DFT results

optB88-vdW//rev-vdW-DF2 predicts that the reaction SiH3CH3* → CH3* + SiH3* on Si-terminated TaSi2(10-12) precovered with 7.9 CH3 per nm² (in-plane cell area 1.53 nm²) (remark: not checked against measurements; the surface itself rearranges; the layer rearranges into a lower form than its reference; an adsorbed state may be short-lived; the layer rearranges into a higher form than its reference, and a lower one may exist; the layer has a lower arrangement that the search missed) has a ΔE_rxn (species adsorbed separately) of 0.32 eV.
RPBE//rev-vdW-DF2 gives the reaction CH3NH* → CH2NH* + H* on Al/Cu-terminated η2-CuAl(001) (axes b < c < a) (remark: not checked against measurements) a ΔE_rxn (species adsorbed separately) of 0.48 eV.
rev-vdW-DF2 gives Si₃H₈(ads) → SiH₃SiH₂(ads) + SiH₃(ads) on the Si-terminated (10-12) surface of NbSi₂ at a CH₃ precoverage of 7.8 nm⁻² (in-plane cell area 1.53 nm²) (remark: not checked against measurements; the surface itself rearranges; it may split as it lands; the layer rearranges into a higher form than its reference, and a lower one may exist; may include a further rebuilding of the surface) a ΔE_rxn (species adsorbed separately) of -0.57 eV.
r2SCAN+rVV10 predicts that the reaction N-H* + N-ZnEt* → (N)2Zn* + C2H6 (later ligand exchange; following N-H* + ZnEt2 → N-ZnEt* + C2H6; the grafted Zn is bonded to one N and one NH2 of the surface) on β-Si₃N₄(0001) (NH₂: 6.0/nm², NH: 6.0/nm²) (in-plane supercell area of 1.50 nm²) (remark: not checked against measurements; may be largely strain) has an energy of the separated products relative to the initial state of 0.78 eV, an energy change to the adsorbed products, before desorption of 0.56 eV and a desorption energy of the gas-phase product of 0.22 eV.
rev-vdW-DF2 gives the SiH₂I₂* → SiHI₂* + H* step on Ni-terminated δ-Ni₂Si(100), indexed with b < a < c, at an I precoverage of 5.7 nm⁻² (in-plane cell area 1.05 nm²) (remark: not checked against measurements; an adsorbed state may be short-lived) a ΔE_rxn (species adsorbed separately) of -0.40 eV.
r2SCAN+rVV10//rev-vdW-DF2 gives Ir(CH₂CHCH₂)₃* → Ir(CH₂CHCH₂)₂* + CH₂CHCH₂* on CH₃C-precovered Ir(111) (3.7 CH₃C/nm²) (in-plane cell area 1.61 nm²) (remark: this method puts whole depositions too far uphill) a ΔE_rxn (species adsorbed separately) of -2.96 eV.
RPBE//r2SCAN+rVV10 predicts that the ligand transfer O* + NbCl5 → O-NbCl4* + Cl*, which hands Cl to a top Al atom (originally bonded to 3 O) on clean amorphous Al₂O₃ surface (surface area of 1.11 nm² per cell) (remark: not checked against measurements; a halogen has also taken the site of a surface O; one patch of a glass that a learned potential made) has an E_rxn at the lowest-energy site found, separated reactants → product of -1.39 eV.
RPBE//rev-vdW-DF2 predicts that the splitting of surface-bound CCHCHCHCHC into 2 surface-bound CHCHC fragments on silicon-terminated Mo₅Si₃(110) (remark: not checked against measurements) has a ΔE_rxn (species adsorbed separately) of 0.68 eV.